## pristine Ru(0001), reaction HfCpCl3 → Hf(C5H5)Cl2* + Cl* (HfCpCl3 = trichloro(cyclopentadienyl)hafnium) at a full inhibitor layer of acetylacetone (enol) (bound by Hacac → C5H7O2* + ½ H2; 2.5 per nm²), less one molecule per cell,, 1.57 nm² periodic slab model
rev-vdW-DF2//r2SCAN+rVV10 results
remark: not checked against measurements; an unconfirmed saddle; the inhibitors move aside, over an unknown barrier
ETS relative to the separated reactants: -0.79 eV
activation barrier from the adsorbed state: 0.29 eV
ETS(inhibited) − ETS(uninhibited), each at its best site: 1.60 eV

## superlattice of alternating (001) layers of perovskite SrTiO₃ and CaHfO₃, 1 and 1 cation planes in turn, stress-free, space group Pc, pseudocubic axes a ≤ b
PBEsol on r2SCAN+rVV10 geometries results
remark: not checked against measurements
average titanium Born charge along a: 6.03 e
mean titanium dynamical effective charge along the b axis: 6.03 e
mean cc component of the Born effective charge tensor of Ti: 5.80 e
average hafnium Born charge along a: 5.69 e
mean hafnium dynamical effective charge along the b axis: 5.69 e
mean cc component of the Born effective charge tensor of Hf: 6.31 e

## Mo native oxide, modeled as a-MoO₃ with 4.1 OH/nm², reaction C3H9OSi* + H2O → C3H10OSi + OH* at a full inhibitor layer of (dimethylamino)trimethylsilane (bound by SiMe3(NMe2) + H* → SiC3H9* + C2H7N; 2.7 per nm²), 1.46 nm² supercell, gas pressure 10 Pa
transition-state theory on ωB97M-V//r2SCAN+rVV10 results
remark: r2SCAN+rVV10 missed its lab check on layers' densities and losses; a higher saddle may lie on the way; one patch of a glass that a learned potential made; the loss may only thin the layer
lg(r_net / s⁻¹) per site, competing pathways excluded, T = 150 °C: -2.0
lg(r_net / s⁻¹) per site, competing pathways excluded, T = 250 °C: -1.4
lg(r_net / s⁻¹) per site, competing pathways excluded, T = 350 °C: -1.0
lg(r_net / s⁻¹) per site, competing pathways excluded, T = 450 °C: -0.8

## hydroxylated α-Al2O3(0001), with 15.3 bridging OH per nm², reaction O-H* + Mo(NtBu)2(NMe2)2 → O-Mo(NtBu)2(NMe2)* + HNMe2 (first ligand exchange), 1.37 nm² cell
RPBE//r2SCAN+rVV10 results
remark: r2SCAN+rVV10 missed its lab check on barriers; other bonds change too
ΔE‡_rev (adsorbed products): 0.34 eV

## gaseous BH3(AsH3)⁺, doublet, cation of: (arsine)trihydridoboron
ωB97X-D3(BJ) results
largest ∠H–B–H: 119 °

## polar orthorhombic (Pca21) Hf0.5Zr0.5O2 with Nb on 12.5% of the cation sites and compensating vacancies on 3.12% of the cation sites, stress-free, one quasi-random Zr14Hf13Nb4O64 cell, uniform polarization reversal through the tetragonal structure
PBEsol results
remark: the same calculation in r2SCAN+rVV10 missed its lab check; the tetragonal structure is no minimum here, so the path may pass by others; real films switch at far lower fields
intrinsic coercive field from the maximum slope of the switching path, forward: 11.8 MV/cm
intrinsic coercive field from the maximum slope of the switching path, backward: 9.5 MV/cm

## Al adatom on a free-standing graphene monolayer with one missing C atom
rev-vdW-DF2 on r2SCAN+rVV10 geometries results
remark: the same calculation in r2SCAN+rVV10 missed its lab check
Eb at the lowest-energy site, relative to the free atom (positive = bound): 5.41 eV
energy of the transition state for crossing the sheet, with the free atom as zero: -3.81 eV
most favourable site energy, adatom on the perfect sheet taken as zero: -4.27 eV
ΔETS for passing through the sheet (ref. adatom on pristine sheet): -2.67 eV

## monoclinic Ga₂O₃, K_Ga, Wyckoff position 4i, 6-fold coordinated by O, average bond length 2.00 Å
r2SCAN with HSE06 band edges + a polaron self-interaction correction results
remark: a lower state may be missing; the host's gap may be too narrow
double acceptor level (-/2-) above Ev: 2.08 eV
double acceptor level (-/2-) below Ec: 2.12 eV